Simulation summary

Compound & Symmetry & Case & Method & Remark & Result \\
\hline
reaction Ru(CH3NC(CH3)NCH2)(Me-amd)(CO)2* → Ru(Me-amd)(CO)2* + CH3NC(CH3)NCH2* on Ru(10-11) & - & Me-amd: N,N'-dimethylacetamidinate & rev-vdW-DF2 & this method missed its lab check & activation barrier from the adsorbed reactant 0.10 eV \\
Si vacancy near the heterointerface of Si0.75Ge0.25 coherently grown on Si(001) & - & 0.7 Å into the Si from interface 1, at a site bonded to 4 Si, Fermi level at the VBM of Si0.75Ge0.25, against Si & HISS & one site in one model; a nearby site is lower; a lower state of another sort isn't counted; not checked against measurements & formation energy (charge +2) 4.69 eV; formation energy (charge +1) 4.56 eV; formation energy (charge 0) 4.76 eV; formation energy (charge -1) 5.37 eV \\
cleavage of hydrogen from surface-bound SiHI, with SiI and H both staying adsorbed, on Mo5Si3(110) terminated by silicon & - & - & RPBE//rev-vdW-DF2 & not checked against measurements & reaction energy (each species adsorbed separately) -0.29 eV \\
amorphous HfO2 with 6.7 OH per 100 Å² of surface & - & reaction O-H* + Hf(MeCp)2Me(OMe) → O-Hf(MeCp)2(OMe)* + CH4 (Hf(MeCp)2Me(OMe) = methoxo(methyl)bis(methylcyclopentadienyl)hafnium) at a full inhibitor layer of bis(dimethylamino)dimethylsilane (bound by SiMe2(NMe2)2 + H* → SiC4H12N* + C2H7N; 1.7 per nm²), less one molecule per cell,, 1.19 nm² slab cell, gas phase at 10 Pa & transition-state theory on rev-vdW-DF2//r²SCAN+rVV10 & not checked against measurements; a spectator ligand has slipped on or left its metal; one patch of a glass that a learned potential made; with estimated vibrations & log10 of the rate constant of the reaction from the adsorbed state in s⁻¹ (250 °C) -6.0 \\
gas-phase dissociation ZnCl(NEtMe) → Zn(NEtMe) + Cl & - & - & r²SCAN-D4//ωB97X-D3(BJ) & not checked against measurements & bond dissociation energy at 0 K 4.59 eV \\
hydroxylated (101) surface of α-cristobalite SiO2 with 4.9 single silanol groups nm⁻² & - & etch step (*O)2SiF2 + H2O(g) → (*O)SiF2(OH) + *OH (H2O breaking the Si-O back bond; once the site has reacted with 1 HF), A = 1.63 nm² per surface cell & ωB97M-V//r²SCAN+rVV10 with a CCSD(T) cluster correction & not checked against measurements & adsorption energy before reaction (negative if bound) -0.65 eV; reaction energy (from the separated reactants to the product) -0.11 eV \\
w-AlN:In with In at 8.33% of cation sites & - & single-domain (0001) epitaxial film, +1% biaxial strain, alloy modeled by one Al44In4N48 SQS & DFT-PBEsol & not checked against measurements & elastic constant C11 342 GPa; elastic constant C12 119 GPa; elastic constant C13 104 GPa; elastic constant C33 319 GPa; elastic constant C44 106 GPa \\
amorphous In-Ga-Zn-O (In:Ga:Zn = 5:1:3) & - & 18 non-hydroxyl O atoms (those within 4 Å of the defect) at an O vacancy holding two H (charge +2; as one H on metal and a hydroxyl; the missing O was bonded to 3 In and 1 Zn; nearest metals In at 2.1 Å, In at 2.1 Å, In at 2.6 Å, Zn at 2.7 Å and In at 3.6 Å) & DFT-r2SCAN & not checked against measurements; a learned potential made the glass; includes a lasting rearrangement of the glass; without the cell's charged background, about 0.2 eV higher per unit of positive charge & mean initial-state O 1s binding-energy shift (relative to the same atoms without the defect) 0.08 eV \\
reaction H2O* + Br* → HBr* + OH* on the Mo(110) surface & - & - & harmonic transition-state theory on optB88-vdW//rev-vdW-DF2 & the same calculation in rev-vdW-DF2 missed its lab check on barriers & log10 of the forward rate constant in s⁻¹ (200 °C, per site at unit coverages) 0.1; log10 of the forward rate constant in s⁻¹ (300 °C, per site at unit coverages) 2.3; log10 of the forward rate constant in s⁻¹ (400 °C, per site at unit coverages) 3.9; log10 of the backward rate constant in s⁻¹ (300 °C, per site at unit coverages) 11.6 \\
alpha-Al2O3 & R-3c & Y on Al's site, neutral & DFT-r2SCAN & - & distance from Y to O (the 3 nearest O) 2.06 Å; stretching force constant between Y and O (the 3 nearest O) 15.1 eV/Å²; distance from Y to O (the 4th to 6th nearest O) 2.29 Å; stretching force constant between Y and O (the 4th to 6th nearest O) 3.7 eV/Å² \\
the gas-phase dissociation InMe(SMe)⁻ → In(SMe) + CH3⁻ & - & - & ωB97M-V//ωB97X-D3(BJ) & not checked against measurements & dissociation energy at 0 K 2.71 eV \\
Mo(CH3C(CH2)(CH3)N)((CH3)3CN)(N(CH3)2)2 adsorbed on Si-terminated Mo3Si(110) & - & - & rev-vdW-DF2 & - & shortest bond from adsorbate Mo to surface Mo 2.63 Å; shortest bond from adsorbate Mo to surface Si 2.71 Å; shortest bond from adsorbate C to surface Si 1.92 Å; shortest bond from adsorbate N to surface Mo 2.04 Å; shortest bond from adsorbate N to surface Si 1.77 Å; longest C-C bond length within the adsorbate 1.54 Å \\
(110)-oriented silicon terminated with one hydrogen per topmost surface atom & - & reaction Si2H6 → SiH2(SiH3)* + H* (opening one of the surface's Si-Si bonds), 1.25 nm² slab cell, gas phase at 10 Pa & transition-state theory on HSE06-D3(BJ)//r²SCAN+rVV10 & r2SCAN+rVV10 missed its lab check on sticking probabilities; with estimated vibrations & log10 of the rate constant of the reaction from the adsorbed state in s⁻¹ (250 °C) -11.7 \\
amorphous In-Ga-Zn-O (In:Ga:Zn = 3:1:1) & - & O atom (of a hydroxyl; neighbours Zn at 1.97 Å (which has 4 O), Ga at 2.07 Å (5 O), Ga at 2.11 Å (5 O); H at 0.978 Å; 0.98 Å from the defect) at an O vacancy holding two H (charge +2; as one H on metal and a hydroxyl; the missing O was bonded to 1 In and 3 Zn; nearest metals In at 2.0 Å, Zn at 2.1 Å, Zn at 2.3 Å, Zn at 2.8 Å and Zn at 3.1 Å) & LAK ΔSCF on r²SCAN geometries & a learned potential made the glass; without the cell's charged background, about 0.2 eV higher per unit of positive charge & core-level O 1s binding-energy shift (relative to its element's mean in the defect-free film) 1.88 eV \\
gas-phase reaction Hf(CH3)2Cp2 + cyclo[OSiH2OSiH2OSiH2] → Hf(OSiH2OSiH2OSiH2(cyclo[CHCHCHCHCH]))(CH3)2Cp & - & second reactant: a molecular model of a siloxane ring of three Si; surface modeled: silica & transition-state theory with Eckart tunneling on PW6B95-D3(BJ)//ωB97X-D3(BJ) & not checked against measurements; another of the model's groups binds in the highest saddle, which may lie too low & log10 of the rate constant in cm³ molecule⁻¹ s⁻¹ (100 °C, high-pressure limit) -37.2; log10 of the rate constant in cm³ molecule⁻¹ s⁻¹ (200 °C, high-pressure limit) -32.6; log10 of the rate constant in cm³ molecule⁻¹ s⁻¹ (300 °C, high-pressure limit) -29.7; log10 of the rate constant in cm³ molecule⁻¹ s⁻¹ (400 °C, high-pressure limit) -27.5 \\
gas-phase dissociation InMe2(NHtBu) → InMe2 + NHtBu & - & - & B2GP-PLYP-D3(BJ)//ωB97X-D3(BJ) & not checked against measurements & bond dissociation energy at 0 K 3.04 eV \\
CHCOH/Rh(211) adsorption system & - & - & r²SCAN+rVV10//rev-vdW-DF2 & the same calculation in rev-vdW-DF2 missed its lab check; the slab's lower magnetic state isn't used & adsorption energy (negative if bound) -4.22 eV; formation energy (against CH4(g), H2O(g) and H2(g)) 1.77 eV \\
the aqueous cleavage of the Si-H bond of Si(NH2)3-H (a cluster model of hydrogen-rich nitride or polysilazane) by OH⁻ & - & 3 further explicit waters, etchant at 1 mol/L, associative path & DLPNO-CCSD(T)/CBS//B3LYP-D4 plus ωB97M-V/SMD solvation & this method missed its lab check & Gibbs energy of the reactant complex relative to the separated reactants (25 °C) 32.6 kJ/mol; Gibbs energy of the first transition state relative to the separated reactants (Si-O forms and H transfer, 25 °C) 67.9 kJ/mol; Gibbs energy of the first intermediate relative to the separated reactants (adduct, 25 °C) 28.2 kJ/mol; Gibbs energy of the second transition state relative to the separated reactants (Si-H breaks, 25 °C) 62.0 kJ/mol; Gibbs energy of the second intermediate relative to the separated reactants (with the bond broken and a new group on the center, 25 °C) 29.3 kJ/mol; Gibbs energy of the third transition state relative to the separated reactants (H transfer, 25 °C) 27.9 kJ/mol \\
wurtzite AlN with Mg on 4.17% of the cation sites and Zr on 4.17% of the cation sites & - & stress-free, one quasi-random Al44Mg2Zr2N48 cell, lowest unconstrained path found for polarization reversal in 48 formula units & DFT-r2SCAN & not checked against measurements & switching barrier 82.2 meV per formula unit \\
Nb2O5 with an amorphous structure & - & one Ne atom, bottleneck of one cell, ring = 7 Nb + 7 O, d(bottleneck center–nearest atom) = 1.17 Å in the unperturbed host, guest–host d_min = 2.35 Å for Ne···O & rev-vdW-DF2 on r²SCAN+rVV10 geometries & not checked against measurements; a learned potential made the glass; bonds of the glass change; the top is approximate, as no saddle converged & barrier to permeation (highest point of the easiest path through the glass, relative to the free gas) 0.95 eV; barrier to diffusion (highest point of the easiest path through the glass, relative to the lowest site) 1.05 eV \\
an extra Cl atom in amorphous WN & - & mean over cells, most stable site half filled in equilibrium with ideal Cl2 gas & DFT-r2SCAN & not checked against measurements; a most stable site has a host atom moved to another place, and a lower one may have been missed; the glass itself settled at a site, which makes this unsure; a learned potential made the glass & log10 of the gas pressure in bar (25 °C) 8.2; log10 of the gas pressure in bar (100 °C) 8.5; log10 of the gas pressure in bar (400 °C) 8.8 \\
CsCl-type ZnLu & - & structure optimized with r2SCAN & r²SCAN + spin-orbit coupling & - & ballistic conductance per area (across the (001) plane) 0.608 ×10¹⁵ S/m²; ballistic conductance per area (across the (110) plane) 0.684 ×10¹⁵ S/m²; ballistic conductance per area (across the (111) plane) 0.695 ×10¹⁵ S/m² \\
reaction of aqueous HF2⁻ with the arsenic-doped oxide model cluster Si(OH)3-OAs(OH)2 that breaks the Si–O bond & - & 3 additional explicit H₂O, etchant at 1 mol L⁻¹, associative reaction path & ωB97M-V/SMD//B3LYP-D4 & this method missed its lab check; the change with temperature is unreliable & Gibbs energy barrier at 80 °C (largest rise from the reactants or any minimum reached first) 64.2 kJ/mol; log10 of the Eyring rate per bond in s⁻¹ (80 °C, 1 mol/L of etchant) 3.4 \\
pyrite-type RhTe2 & - & structure optimized with r2SCAN & LAK + Boltzmann transport with a constant relaxation time & the same calculation in r2SCAN missed its lab check on Hall coefficients for a constant mean free path & ordinary weak-field Hall coefficient at 295 K (negative if electron-like) -3.19 ×10⁻¹⁰ m³/C \\
the gas-phase dissociative ionization e⁻ + GeMe3Cl → GeMe3 + Cl⁺ + 2 e⁻ & - & - & ωB97M-V//ωB97X-D3(BJ) & not checked against measurements & thermochemical threshold energy at 0 K 17.49 eV \\
amorphous InGaZnO4 of low density (4.75 g/cm³) & - & In atom (bonded to 5 O; 2.51 Å from the defect) at interstitial H (charge -1; as a hydroxyl; nearest metals In at 2.5 Å, Zn at 2.5 Å, In at 2.8 Å, Ga at 2.9 Å and In at 3.0 Å) & DFT-r2SCAN & not checked against measurements; a learned potential made the glass; metals trap two of the electrons, and in HSE06 such forms are almost never as stable as charge +1; without the cell's charged background, about 0.2 eV higher per unit of positive charge; with the core hole its sign may differ & initial-state In 1s binding-energy shift (relative to its element's mean in the defect-free film) -0.12 eV; initial-state In 1s binding-energy shift (relative to the same atom without the defect) -0.06 eV \\
process ZrClBr(g) + e⁻ → ZrBr(g) + Cl⁺(g) + 2e⁻ & - & - & PBE0-D3(BJ)//ωB97X-D3(BJ) & not checked against measurements; a ground state's spin is unsure & thermochemical threshold energy at 0 K 18.23 eV \\
polar orthorhombic Hf0.5Zr0.5O2 (space group Pca2_1) with 9.38% of the cations replaced by Ga and 9.38% by V & - & stress-free, one Hf13Zr13Ga3V3O64 SQS, monodomain, 1 = long axis, 3 = polarization direction with fluorite as the nonpolar reference & r²SCAN+rVV10 & not checked against measurements & elastic constant C11 230 GPa; elastic constant C22 353 GPa; elastic constant C33 360 GPa; elastic constant C23 133 GPa; elastic constant C13 74 GPa; elastic constant C12 98 GPa \\
aqueous complexation of [Bi(H2O)8]³⁺ with the dianion HPO4²⁻ yielding [Bi(H2PO4)(OH)(H2O)4]⁺ plus 3 H2O & - & ligand, in any protonation state: phosphate & ωB97M-V/SMD//B3LYP-D4 with no outer waters & this method missed its lab check; the method's mean absolute error on like measurements is 8.1 log units & log10 of the binding constant at 25 °C 22.2; standard Gibbs energy of reaction at 25 °C -127.0 kJ/mol \\
T-phase (P42/nmc) ZrO2 (100) film with 8 layers of metal ions and vacuum on both sides & - & orientation given for a 3.6 × 3.6 × 5.2 Å bulk cell, each surface carrying 3 adsorbed HCl per 37 Å² & r²SCAN+rVV10 & not checked against measurements & mean bond length of Cl bound to 1 cation (at the surface) 2.48 Å; mean Bader charge of Cl bound to 1 cation (at the surface) -0.66 e; mean bond length of Cl bound to 3 cations (at the surface) 2.79 Å; mean Bader charge of Cl bound to 3 cations (at the surface) -0.71 e; mean bond length of O bound to 3 cations (at the surface) 2.10 Å; mean Bader charge of O bound to 3 cations (at the surface) -1.31 e \\
H2O adsorbed on bare GaP(110) & - & coverage 0.80 per nm², intact & r²SCAN+rVV10 & - & shortest bond from adsorbate O to surface Ga 2.10 Å; largest change in O-H bond length on adsorption 0.020 Å \\
gas-phase reaction Mo(acac)3 + H2 → MoH(acac)2 + Hacac & - & acac: acetylacetonato & ωB97M-V//PBE0-D3(BJ) & not checked against measurements; the saddle lies below the separated products; oxidative addition wasn't searched & activation enthalpy at 298 K (one step, from separated reactants) 138.6 kJ/mol; Gibbs energy of activation at 298 K and 1 bar (one step, from separated reactants) 169 kJ/mol; Gibbs energy of activation at 500 K and 1 bar (one step, from separated reactants) 190 kJ/mol; Gibbs energy of activation at 700 K and 1 bar (one step, from separated reactants) 213 kJ/mol \\